Computed values

(331)-oriented AuBe5-type HfNi5 surface by r2SCAN meta-GGA => surface energy γ 2.56 J/m2
K5Th4Ir12Si12 in Cmmm, #65 by r2SCAN+rVV10 => formation energy per atom -0.85 eV per atom
Ga7SiCN7 in R3m, #160 by HSE06 hybrid DFT => calculated band-gap energy (incl. SOC) 2.22 eV
GdGa18B5N24 in P1, (132) surface by r2SCAN meta-GGA (remark: may be polar) => surface energy γ 1.56 J/m2
T2-MgAl2C2 in P-3m1, (11-20) surface, against: water by band alignment (HSE06, as a correction to r2SCAN+rVV10) => HSE06 driving force for photocatalytic H₂ evolution at pH 7 1.62 eV, depth of the valence band edge below the water oxidation level at pH 7 with the HSE06 hybrid functional -0.33 eV, min(HER margin, OER margin) at pH = 7 from HSE06 -0.33 eV
reedmergnerite (NaSi3BO8) by G₀W₀@r2SCAN => calculated E_g^QP (G₀W₀) 9.11 eV
LuCuSe2 in P2/m, #10 by r2SCAN meta-GGA => formation energy per atom -1.35 eV per atom
La11Se8S8 in P-4, #81 by r2SCAN meta-GGA => calculated density 5.60 g/cm³, formation energy with respect to competing phases 24 meV per atom, atomisation energy per atom 5.63 eV per atom, total DOS at the Fermi energy 0.35 per eV per atom
Ti2Cr2ZnSi7 in C2/c, (001) surface by r2SCAN meta-GGA => surface energy γ 1.43 J/m2
antiperovskite Mg3AsN in Pm-3m, neutral N vacancy by r2SCAN with the RPA's correction => RPA-corrected nitrogen vacancy formation energy 4.38 eV
Sr3Ti2Ta2O12 in Pn-3m, #224 by HSE06 hybrid DFT => cell volume per atom 12.7 Å^3/atom
Y5Ni10Cu2 in Imm2, #44 by r2SCAN meta-GGA => formation energy per atom -0.32 eV per atom
Pt2ZnAl in P2_1, #4 by r2SCAN+rVV10 => formation energy per atom -0.80 eV per atom
NiZnGe in P6_3/mmc, #194 by r2SCAN meta-GGA => magnetization M 0.00 Bohr magnetons per atom
NiRhSb2 in Pnnm, #58 by r2SCAN meta-GGA => formation energy per atom -0.38 eV per atom
Rb2GdScO4 in P-31m, #162 by r2SCAN+rVV10 => K_0 97 GPa
HfZrMnFeSi2 in Pmc2_1, #26 by r2SCAN meta-GGA => formation energy per atom -0.71 eV per atom
Li2Hf3Te7 in R3, #146 by r2SCAN+rVV10 => calculated density 6.90 g/cm³, formation energy with respect to competing phases 35 meV per atom, atomisation energy per atom 4.40 eV per atom
ScInSe2 in R3m, #160 by r2SCAN+rVV10 => calculated direct band gap 1.15 eV
La4Os2Si2SbO2Br in P4/nmm, #129 by r2SCAN+rVV10 => calculated density 7.94 g/cm³, formation energy with respect to competing phases 38 meV per atom, atomisation energy per atom 6.38 eV per atom, total DOS at the Fermi energy 0.25 per eV per atom
(110)-oriented BiCu16Ga8Al7Te32 surface in P-4, #81 by r2SCAN meta-GGA => surface energy γ 0.33 J/m2
B2 CaPd by r2SCAN meta-GGA => formation energy per atom -0.66 eV per atom
WMo2Ni3Pd3 in Pmmn, #59 by r2SCAN meta-GGA => calculated density 11.90 g/cm³, formation energy with respect to competing phases 45 meV per atom, atomisation energy per atom 5.08 eV per atom, total DOS at the Fermi energy 0.58 per eV per atom
GaTeBr in P3m1, (11-21) surface by r2SCAN+D4 => surface energy γ 0.35 J/m2